Simulation summary

Formula & Space group & System & Method & Remark & Result \\
\hline
CoFe & Pm-3m, #221 & +1% [111] uniaxial strain & EAM (force field) & - & energy difference ΔE with respect to the unstrained lattice 1.069 meV per atom; uniaxial stress (tension positive) 2.957 GPa \\
InLiSeTe & I2$_{1}$2$_{1}$2$_{1}$, #24 & under biaxial strain of +0.75% in the (001) plane & MACE-MPA-0 (machine-learned potential) & - & energy difference ΔE with respect to the unstrained lattice 0.315 meV per atom; ⟨σ$_{∥}$⟩ (tension positive) 0.220 GPa \\
cubic double perovskite Ba$_{2}$CaMoO$_{6}$ & - & under biaxial strain of -1.5% in the (001) plane & PET-OMat-S (machine-learned potential) & - & energy difference ΔE with respect to the unstrained lattice 5.216 meV per atom; ⟨σ$_{∥}$⟩ (tension positive) -3.796 GPa \\
Mo$_{3}$Se$_{8}$W & P-6m2, #187 & under +4.5% shear between [0001] and [11-20] & PBE+D3(BJ) & - & energy difference ΔE with respect to the unstrained lattice 2.646 meV per atom; tangential stress 0.894 GPa \\
GeO$_{8}$Si$_{3}$ & C2/m, #12 & under biaxial strain of +0.5% in the (100) plane & CHGNet 0.3.0 (machine-learned potential) & - & energy difference ΔE with respect to the unstrained lattice 0.556 meV per atom; ⟨σ$_{∥}$⟩ (tension positive) 2.152 GPa \\
orthorhombic CaO$_{3}$Ti & - & uniaxially strained by +1% along [001], zero transverse strain & WC & - & energy difference ΔE with respect to the unstrained lattice 1.071 meV per atom; uniaxial stress (tension positive) 3.073 GPa \\
Cd$_{2}$S$_{2}$SeZn & Imm2, #44 & under biaxial strain of -1.6% in the (010) plane & DFT (LDA) & - & energy difference ΔE with respect to the unstrained lattice 3.919 meV per atom; ⟨σ$_{∥}$⟩ (tension positive) -1.673 GPa \\
MoS$_{2}$Se$_{2}$Ti & P3m1, #156 & -1.5% [1-100] uniaxial strain & PBE+D3(BJ) & - & energy difference ΔE with respect to the unstrained lattice 2.042 meV per atom; uniaxial stress (tension positive) -2.209 GPa \\
Mo$_{4}$S$_{3}$Se$_{4}$Te & Cm, #8 & -1.6% [010] uniaxial strain & PET-MAD-S 1.6+D3(BJ) (machine-learned potential) & - & energy difference ΔE with respect to the unstrained lattice 2.642 meV per atom; uniaxial stress (tension positive) -2.688 GPa \\
InS & P-6m2, #187 & under biaxial strain of +1.5% in the (0001) plane & PET-MAD-S 1.6+D3(BJ) (machine-learned potential) & - & energy difference ΔE with respect to the unstrained lattice 3.869 meV per atom; ⟨σ$_{∥}$⟩ (tension positive) 1.472 GPa \\
LaRhGe3 & I4mm & +1.5% biaxial strain in the (110) plane & MACE-MPA-0 (machine-learned potential) & - & energy difference ΔE with respect to the unstrained lattice 4.420 meV per atom; ⟨σ$_{∥}$⟩ (tension positive) 2.308 GPa \\
GeO$_{6}$SiSn & P1, #1 & under biaxial strain of -3% in the (001) plane & DFT-r2SCAN & - & energy difference ΔE with respect to the unstrained lattice 5.143 meV per atom; ⟨σ$_{∥}$⟩ (tension positive) -2.013 GPa \\
AlAs$_{6}$Ga$_{3}$In$_{2}$ & Cm, #8 & under biaxial strain of +0.5% in the (001) plane & MACE-MPA-0 (machine-learned potential) & - & energy difference ΔE with respect to the unstrained lattice 0.374 meV per atom; ⟨σ$_{∥}$⟩ (tension positive) 0.458 GPa \\
SnTe & Cmcm & -1% uniaxial strain along [100] & rev-vdW-DF2 & - & energy difference ΔE with respect to the unstrained lattice 0.436 meV per atom; uniaxial stress (tension positive) -0.448 GPa \\
α-alane (AlH$_{3}$) & - & under biaxial strain of -0.75% in the (10-10) plane & revPBE & - & energy difference ΔE with respect to the unstrained lattice 0.879 meV per atom; ⟨σ$_{∥}$⟩ (tension positive) -0.758 GPa \\
Li2TaNbO6 & R-3 & -2.4% biaxial strain in the (0001) plane & PET-OMAD-S (machine-learned potential) & - & energy difference ΔE with respect to the unstrained lattice 9.092 meV per atom; ⟨σ$_{∥}$⟩ (tension positive) -5.941 GPa \\
α-Si3N4 & P31c & -3.6% biaxial strain in the (0001) plane & SevenNet-0 (machine-learned potential) & - & energy difference ΔE with respect to the unstrained lattice 39.93 meV per atom; ⟨σ$_{∥}$⟩ (tension positive) -16.83 GPa \\
Ca2NH & P-3m1 & -1% uniaxial strain along [0001] & PET-OMat-S+D3(BJ) (machine-learned potential) & - & energy difference ΔE with respect to the unstrained lattice 0.553 meV per atom; uniaxial stress (tension positive) -1.112 GPa \\
HgMgS$_{2}$ & R3m, #160 & under biaxial strain of -2.4% in the (0001) plane & DFT (LDA) & - & energy difference ΔE with respect to the unstrained lattice 8.855 meV per atom; ⟨σ$_{∥}$⟩ (tension positive) -2.473 GPa \\
L12 Al$_{3}$Li & - & under +4.5% shear between [001] and [110] & CHGNet 0.3.0 (machine-learned potential) & - & energy difference ΔE with respect to the unstrained lattice 2.448 meV per atom; tangential stress 1.068 GPa \\
Ag$_{4}$CuInSn$_{2}$ & Pm, #6 & under biaxial strain of -1% in the (010) plane & DFT-PBEsol & doubtful & energy difference ΔE with respect to the unstrained lattice 1.183 meV per atom \\
2H-CuO$_{2}$Sc & P6$_{3}$/mmc, #194 & under biaxial strain of -1.2% in the (10-10) plane & PET-OMat-S+D3(BJ) (machine-learned potential) & - & energy difference ΔE with respect to the unstrained lattice 3.764 meV per atom; ⟨σ$_{∥}$⟩ (tension positive) -4.038 GPa \\
zinc-blende BP & F-43m & +1.6% biaxial strain in the (001) plane & PET-MAD-S 1.6 (machine-learned potential) & - & energy difference ΔE with respect to the unstrained lattice 6.527 meV per atom; ⟨σ$_{∥}$⟩ (tension positive) 5.568 GPa \\
CdTe$_{4}$Zn$_{3}$ & P3m1, #156 & under biaxial strain of -1.2% in the (0001) plane & CHGNet 0.3.0 (machine-learned potential) & - & energy difference ΔE with respect to the unstrained lattice 1.069 meV per atom; ⟨σ$_{∥}$⟩ (tension positive) -0.473 GPa \\
alpha-F$_{2}$Pb & - & under biaxial strain of +1% in the (010) plane, other dimensions fixed & SevenNet-0 (machine-learned potential) & - & energy difference ΔE with respect to the unstrained lattice 0.851 meV per atom; ⟨σ$_{∥}$⟩ (tension positive) 0.783 GPa \\
BaClSb & Cc, #9 & +1% [010] uniaxial strain & DFT-PBE & - & energy difference ΔE with respect to the unstrained lattice 0.119 meV per atom; uniaxial stress (tension positive) 0.111 GPa \\
GeBi2Sb2Te7 & P-3m1 & +1% biaxial strain in the (0001) plane & rev-vdW-DF2 & - & energy difference ΔE with respect to the unstrained lattice 1.180 meV per atom; ⟨σ$_{∥}$⟩ (tension positive) 0.675 GPa \\
HfCo6Ge6 & P6/mmm & +1% uniaxial strain along [11-20] & PET-OMat-S (machine-learned potential) & - & energy difference ΔE with respect to the unstrained lattice 0.968 meV per atom; uniaxial stress (tension positive) 2.318 GPa \\
C$_{2}$HfSi & P6$_{3}$mc, #186 & -1.5% [11-20] uniaxial strain & CHGNet 0.3.0 (machine-learned potential) & - & energy difference ΔE with respect to the unstrained lattice 1.647 meV per atom; uniaxial stress (tension positive) -3.061 GPa \\
Al$_{3}$C$_{3}$In & P-6m2, #187 & +1.5% [1-100] uniaxial strain & MACE-MPA-0 (machine-learned potential) & - & energy difference ΔE with respect to the unstrained lattice 1.691 meV per atom; uniaxial stress (tension positive) 2.647 GPa \\
LaPd$_{3}$Se$_{4}$ & Pm-3n, #223 & under biaxial strain of -0.75% in the (110) plane & PET-MAD-S 1.6 (machine-learned potential) & - & energy difference ΔE with respect to the unstrained lattice 0.817 meV per atom; ⟨σ$_{∥}$⟩ (tension positive) -0.797 GPa \\
PbSiSn$_{2}$ & Pmm2, #25 & under biaxial strain of +1.5% in the (001) plane & DFT-PBE & - & energy difference ΔE with respect to the unstrained lattice 2.690 meV per atom; ⟨σ$_{∥}$⟩ (tension positive) 0.832 GPa \\